DFT results

r2SCAN+rVV10 predicts that LiTe2 (I4/mmm) has a formation energy of -0.47 eV per atom.

r²SCAN predicts that Sn2BeMo3Ta3 (P-62m) has a volume of 16.9 Å³ per atom.

r²SCAN predicts that Pt2ScLi (Fm-3m) has a net magnetic moment of 0.00 μB per atom.

r²SCAN gives Ta2SnO6 (C2/c) a static dielectric constant of 59.3.

r²SCAN predicts that Zn2AlTaN4 (I-4) has a formation energy of -0.92 eV per atom.

phonons alone in PBEsol, at 300 K gives RhV (Cmmm) a mean free path of electrons at 300 K of 6.7 nm.

r²SCAN gives Ru4Co2Ta3B6 (P1) a net magnetic moment of 0.03 μB per atom.

r2SCAN, from the Fermi surface predicts that Bi4Ni3Se3 (R-3m) has a mean plasma frequency of 2.55 eV.

r²SCAN gives HfS (Fm-3m) a net magnetic moment of 0.00 μB per atom.

r²SCAN predicts that ZrYN2 (R-3m) has a width of the clear window above the lowest plasmon of 0.46 eV, a width of the hyperbolic range of photon energy of 0.00 eV, a chroma C* of 76, a lightness L* of 77, a redness a* of 21 and a yellowness b* of 73.

GGA-PBEsol gives InNi5P (P4/mmm) a resistivity at 300 K of 11.5 μΩ cm.

r²SCAN predicts that BiHg3Sr (I4mm) has a volume of 30.1 Å³ per atom.

r²SCAN predicts that Pa2SbP (R-3m) has a volume of 25.4 Å³ per atom.

Boltzmann equation in PET-MAD, on a structure that the potential relaxed and DFT didn't predicts that Y2O3 (C2/m) (temperature: 300) has a mean lattice thermal conductivity at 300 K by the Boltzmann equation in a learned potential of 3.46 W/(m K), a lattice thermal conductivity in its best direction at 300 K by the Boltzmann equation in a learned potential of 3.81 W/(m K), a lattice thermal conductivity in its worst direction at 300 K by the Boltzmann equation in a learned potential of 3.12 W/(m K), a ratio of the best direction's lattice thermal conductivity to the worst's at 300 K by the Boltzmann equation in a learned potential of 1.22, a mean lattice thermal conductivity with one isotope of each element at 300 K by the Boltzmann equation in a learned potential of 3.46 W/(m K) and a mean width of the phonons, as a share of their frequency, at 300 K by the Boltzmann equation in a learned potential of 4.9 %. Experimentally, Y2O3 (Ia-3) has a thermal conductivity of 14 W/(m K) (293 K).

r2SCAN+rVV10 predicts that CsCaLuF6 (F-43m) has a volume of 18.9 Å³ per atom.

r²SCAN gives La2CaTe4 (I-42d) an electronic permittivity by r2SCAN of 9.64.

r²SCAN gives SnPd2 (Pnma) a share of sunlight that a flat surface absorbs of 39 %, a plasmonic quality −ε1/ε2 at 633 nm of 0.46, a reflectance at 633 nm of 59 % and a transmittance of daylight through a film 10 nm thick of 34 %.

r2SCAN+rVV10 gives LiAgCrO4 (R3) a density of 3.89 g/cm³, an energy above competing phases of 37 meV/atom and a cohesive energy of 4.49 eV/atom.

r²SCAN gives SnCa2GeTe4 (Cm) an electronic permittivity of 14.03, a lowest optical vibration at Γ of 34 cm⁻¹ and a highest vibration at Γ, with the longitudinal shift of 187 cm⁻¹.

r2SCAN+rVV10 gives Rb2TlAgCl6 (Fm-3m) a formation energy of -1.49 eV per atom.

r2SCAN+rVV10 gives VNb3Y4O16 (P-4) a volume of 12.1 Å³ per atom.

r²SCAN predicts that elpasolite LuNaCs2Br6 (Fm-3m) has a density of 4.40 g/cm³, an energy above competing phases of -14 meV/atom and a cohesive energy of 3.56 eV/atom. As measured, LuNaCs2Br6 (Fm-3m) has a density of 4.3 g/cm³ (Ce-doped).

r²SCAN gives AlPtZrLi (F-43m) a density of 8.38 g/cm³ and a cohesive energy of 5.10 eV/atom.

r²SCAN gives CsNa2BN2 (I4/mmm) an electronic permittivity of 3.46, a lowest optical vibration at Γ of 95 cm⁻¹, a highest vibration at Γ, with the longitudinal shift of 1726 cm⁻¹ and a mean frequency of the polar vibrations of 138 cm⁻¹.